Simulation summary

Calculations on orthorhombic Ag2SeO4 in Fddd with r²SCAN yield a mean on-site force constant Φ_ii of Ag of 52 N/m, a mean on-site force constant Φ_ii of Se of 856 N/m and a mean on-site force constant Φ_ii of O of 228 N/m.

With r²SCAN, we obtain for hexagonal Pb2(BO3)F in P63/m a mean on-site force constant Φ_ii of Pb of 131 N/m, a mean on-site force constant Φ_ii of B of 587 N/m, a mean on-site force constant Φ_ii of O of 288 N/m and a mean on-site force constant Φ_ii of F of 39 N/m.

With r²SCAN, we obtain for hexagonal BaCu(CO3)F2 in P63/m a mean on-site force constant Φ_ii of Ba of 80 N/m, a mean on-site force constant Φ_ii of Cu of 198 N/m, a mean on-site force constant Φ_ii of C of 892 N/m, a mean on-site force constant Φ_ii of O of 396 N/m and a mean on-site force constant Φ_ii of F of 93 N/m.

Calculations on rhombohedral La6SbO12 in R-3 with r²SCAN yield a mean on-site force constant Φ_ii of La of 145 N/m, a mean on-site force constant Φ_ii of Sb of 424 N/m and a mean on-site force constant Φ_ii of O of 122 N/m.

With r²SCAN, we obtain for MnRhP in P-62m a mean on-site force constant Φ_ii of Mn of 101 N/m, a mean on-site force constant Φ_ii of Rh of 166 N/m and a mean on-site force constant Φ_ii of P of 176 N/m.

With r²SCAN+U, we obtain for orthorhombic BaCe2O4 in Pnma a mean on-site force constant Φ_ii of Ba of 95 N/m, a mean on-site force constant Φ_ii of Ce of 192 N/m and a mean on-site force constant Φ_ii of O of 97 N/m.

Calculations on LiF with r²SCAN yield a mean on-site force constant Φ_ii of Li of 68 N/m and a mean on-site force constant Φ_ii of F of 96 N/m.

Calculations on orthorhombic Ba2MgZrS5 in Cmc21 with r²SCAN+rVV10 yield a mean on-site force constant Φ_ii of Ba of 82 N/m, a mean on-site force constant Φ_ii of Mg of 119 N/m, a mean on-site force constant Φ_ii of Zr of 147 N/m and a mean on-site force constant Φ_ii of S of 103 N/m.

Calculations on monoclinic Ag2In2Te3Se in C2 with r²SCAN+rVV10 yield a mean on-site force constant Φ_ii of Ag of 50 N/m, a mean on-site force constant Φ_ii of In of 118 N/m, a mean on-site force constant Φ_ii of Te of 110 N/m and a mean on-site force constant Φ_ii of Se of 112 N/m.

Calculations on hexagonal Tb3FeGaS7 in P63 with r²SCAN yield a mean on-site force constant Φ_ii of Tb of 116 N/m, a mean on-site force constant Φ_ii of Fe of 70 N/m, a mean on-site force constant Φ_ii of Ga of 200 N/m and a mean on-site force constant Φ_ii of S of 123 N/m.

With r²SCAN, we obtain for CsVN2 in Fd-3m a mean on-site force constant Φ_ii of Cs of 50 N/m, a mean on-site force constant Φ_ii of V of 533 N/m and a mean on-site force constant Φ_ii of N of 220 N/m.

With r²SCAN+rVV10, we obtain for orthorhombic Cs2ZnBr4 in Pnma a mean on-site force constant Φ_ii of Cs of 23 N/m, a mean on-site force constant Φ_ii of Zn of 117 N/m and a mean on-site force constant Φ_ii of Br of 54 N/m.

With r²SCAN, we obtain for tetragonal Ta5Ni4P4 in I4/m a mean on-site force constant Φ_ii of Ta of 237 N/m, a mean on-site force constant Φ_ii of Ni of 162 N/m and a mean on-site force constant Φ_ii of P of 256 N/m.

With r²SCAN, we obtain for tetragonal YOF a mean on-site force constant Φ_ii of Y of 242 N/m, a mean on-site force constant Φ_ii of O of 205 N/m and a mean on-site force constant Φ_ii of F of 80 N/m.

With r²SCAN, we obtain for rhombohedral Ba3Rh2O9 in R-3c a mean on-site force constant Φ_ii of Ba of 79 N/m, a mean on-site force constant Φ_ii of Rh of 659 N/m and a mean on-site force constant Φ_ii of O of 174 N/m.

With r²SCAN+rVV10, we obtain for tetragonal Zn2TeSe in P-4m2 a mean on-site force constant Φ_ii of Zn of 94 N/m, a mean on-site force constant Φ_ii of Te of 140 N/m and a mean on-site force constant Φ_ii of Se of 127 N/m.

With r²SCAN, we obtain for clinopyroxene ZnSiO3 a mean on-site force constant Φ_ii of Zn of 174 N/m, a mean on-site force constant Φ_ii of Si of 733 N/m and a mean on-site force constant Φ_ii of O of 331 N/m.

With r²SCAN, we obtain for double perovskite NaLa2RuO6 a mean on-site force constant Φ_ii of Na of 95 N/m, a mean on-site force constant Φ_ii of La of 167 N/m, a mean on-site force constant Φ_ii of Ru of 562 N/m and a mean on-site force constant Φ_ii of O of 167 N/m.

With r²SCAN+rVV10, we obtain for Sb2Te2S in R-3m a mean on-site force constant Φ_ii of Sb of 78 N/m, a mean on-site force constant Φ_ii of Te of 78 N/m and a mean on-site force constant Φ_ii of S of 46 N/m.

Calculations on orthorhombic YPd2Ga in Pnma with r²SCAN yield a mean on-site force constant Φ_ii of Y of 87 N/m, a mean on-site force constant Φ_ii of Pd of 101 N/m and a mean on-site force constant Φ_ii of Ga of 137 N/m.

With r²SCAN, we obtain for CaAl2P2 in P63/mmc a mean on-site force constant Φ_ii of Ca of 85 N/m, a mean on-site force constant Φ_ii of Al of 141 N/m and a mean on-site force constant Φ_ii of P of 150 N/m.

Calculations on orthorhombic Na2CuAs in Cmcm with r²SCAN yield a mean on-site force constant Φ_ii of Na of 32 N/m, a mean on-site force constant Φ_ii of Cu of 92 N/m and a mean on-site force constant Φ_ii of As of 114 N/m.

With r²SCAN, we obtain for GdAg2In in Fm-3m a mean on-site force constant Φ_ii of Gd of 110 N/m, a mean on-site force constant Φ_ii of Ag of 50 N/m and a mean on-site force constant Φ_ii of In of 68 N/m.

Calculations on triclinic TcH3C2O2Cl2 in P-1 with r²SCAN+rVV10 yield a mean on-site force constant Φ_ii of Tc of 421 N/m, a mean on-site force constant Φ_ii of H of 225 N/m, a mean on-site force constant Φ_ii of C of 841 N/m, a mean on-site force constant Φ_ii of O of 429 N/m and a mean on-site force constant Φ_ii of Cl of 94 N/m.

Calculations on monoclinic Pb2(C2O4)Cl2 in C2/m with r²SCAN yield a mean on-site force constant Φ_ii of Pb of 66 N/m, a mean on-site force constant Φ_ii of C of 850 N/m, a mean on-site force constant Φ_ii of O of 405 N/m and a mean on-site force constant Φ_ii of Cl of 37 N/m.

With r²SCAN+rVV10, we obtain for orthorhombic SnGeSe2 in Pmc21 a mean on-site force constant Φ_ii of Sn of 72 N/m, a mean on-site force constant Φ_ii of Ge of 87 N/m and a mean on-site force constant Φ_ii of Se of 90 N/m.

Calculations on orthorhombic Cs2MoSe4 in Pnma with r²SCAN+rVV10 yield a mean on-site force constant Φ_ii of Cs of 28 N/m, a mean on-site force constant Φ_ii of Mo of 436 N/m and a mean on-site force constant Φ_ii of Se of 118 N/m.

With r²SCAN, we obtain for Ga2Al2GeO8 in C2/m a mean on-site force constant Φ_ii of Ga of 291 N/m, a mean on-site force constant Φ_ii of Al of 448 N/m, a mean on-site force constant Φ_ii of Ge of 429 N/m and a mean on-site force constant Φ_ii of O of 287 N/m.

Calculations on monoclinic BaSrSiS4 in P21/m with r²SCAN+rVV10 yield a mean on-site force constant Φ_ii of Ba of 63 N/m, a mean on-site force constant Φ_ii of Sr of 74 N/m, a mean on-site force constant Φ_ii of Si of 322 N/m and a mean on-site force constant Φ_ii of S of 131 N/m.

Calculations on Mg2FeIrO6 in R3 with r²SCAN+U yield a mean on-site force constant Φ_ii of Mg of 165 N/m, a mean on-site force constant Φ_ii of Fe of 211 N/m, a mean on-site force constant Φ_ii of Ir of 646 N/m and a mean on-site force constant Φ_ii of O of 208 N/m.

With r²SCAN, we obtain for trigonal Cd2Os(CN)6 in P-31m a mean on-site force constant Φ_ii of Cd of 101 N/m, a mean on-site force constant Φ_ii of Os of 632 N/m, a mean on-site force constant Φ_ii of C of 699 N/m and a mean on-site force constant Φ_ii of N of 598 N/m.

With r²SCAN, we obtain for monoclinic Er2CuB4O10 in P21/c a mean on-site force constant Φ_ii of Er of 260 N/m, a mean on-site force constant Φ_ii of Cu of 227 N/m, a mean on-site force constant Φ_ii of B of 475 N/m and a mean on-site force constant Φ_ii of O of 347 N/m.